Computed values

the transition state in the aqueous cleavage of the Hf-O bond of Hf(OH)3-OSi(OH)3 (a cluster model of a silicate of Hf) by water (3 further explicit waters, in pure water, hydrolysis; at this point: Hf-O breaks) was studied in ωB97M-V/SMD//B3LYP-D4, where its Wiberg index of the scissile Hf–O bond to the leaving group equals 0.06, its central Hf atomic charge (IAO) equals 1.80 e and its net atomic charge of the leaving O from IAO population analysis equals -0.89 e. the gas-phase ion-pair formation e⁻ + GaMe(OAc) → GaMe⁺ + OAc⁻ + e⁻ was studied in CCSD(T)//ωB97X-D3(BJ) (remark: not checked against measurements), where its 0 K thermochemical limit for the reaction equals 7.79 eV. The band of the rock of CH3 bonded to C (mixed with the C-C stretch of CH3 bonded to C; the lower in wavenumber of 2 such; one mode per cell) at the reacting site after the step EtSH → SEt* + H* (EtSH dissociates at a bond to H) on adsorbate-free Mo(110) (1.1 nm² supercell) was studied in DFT-PBEsol (remark: not checked against measurements; the product may have lower forms), where its per-cell infrared absorption intensity for light polarized normal to the surface equals 7.2 km/mol. Within PW6B95-D3(BJ)//ωB97X-D3(BJ), the product complex of the gas-phase silylation Co(CH2CHCH2)(CO)3 + SiH2Cl2 → Co(SiHCl2)(CO)3 + CH3CHCH2 (singlet) (remark: not checked against measurements) is found to have a ΔH(298 K) relative to separated reactants of -75.9 kJ/mol. Within transition-state theory on optB88-vdW//r²SCAN+rVV10, the reaction [C6H5S]* + HfCp(NMe2)3 → NMe2* + [C6H5S]Hf(C5H5)(NMe2)2 (HfCp(NMe2)3 = (cyclopentadienyl)tris(dimethylamido)hafnium) at a full inhibitor layer of benzenethiol (bound by PhSH → C6H5S* + ½ H2; 5.4 per nm²) on clean copper (111) surface (cell footprint 1.48 nm², gas pressure set to 10 Pa) (remark: not checked against measurements; a surface atom is drawn up, over an unknown barrier; an inhibitor lifts off the surface, over an unknown barrier; from a constrained structure, not a true saddle; the product can fall back, so it assumes a further step that takes 1 s; with estimated vibrations) is found to have a log10 of the net rate per site in s⁻¹ at 150 °C, ignoring competing reactions of -14.6, a log10 of the net rate per site in s⁻¹ at 250 °C, ignoring competing reactions of -14.7 and a log10 of the net rate per site in s⁻¹ at 350 °C, ignoring competing reactions of -12.5. A C atom (bonded to H and 2 C; one of 4 alike) of intact adsorbed benzotriazole on clean C54-TiSi2(001) (adsorbed at an areal density of 0.64/nm²) was studied in PBEsol ΔSCF on r²SCAN+rVV10 geometries (remark: its lab check passed, but had no case like this; the thin slab distorts; the surface is metastable, as it has a lower form), where its carbon 1s electron binding energy below the Fermi level after calibration against a single experimental peak equals 284.83 eV. The vacancy-magnesium pair (Vac(O)–Mg(Zn)) in monoclinic InGaZnO4 (P2/m) (cation-ordered structure, O site coordinated by 3 In + 1 Zn (mean distance 2.12 Å), total magnetic moment 0 μB for q = +2 and 1 μB for q = +1) was studied in DFT-r2SCAN (remark: one charge is never the lowest (negative U); the pair isn't bound at some charges; from an extrapolated curve; such values missed their lab check), where its relaxation energy in charge state +1, from the equilibrium geometry of charge state +2 equals 0.77 eV and its Huang–Rhys factor in charge state +1, starting from the geometry of charge state +2 equals 45. Br in place of one Co atom 1.9 Å below the Co/Si-terminated CoSi2(110) surface was studied in RPBE on rescaled rev-vdW-DF2 geometries (remark: the same calculation in rev-vdW-DF2 missed its lab check on pure metals; metastable, as the impurity lies over 1 eV lower away from the site), where its substitution energy with Br referenced to HBr(g) − ½ H2(g) and Co to ferromagnetic bulk Co equals 4.15 eV and its energy of the impurity at this site relative to the same kind of site 3.8 Å deep (negative means more stable here) equals -0.41 eV.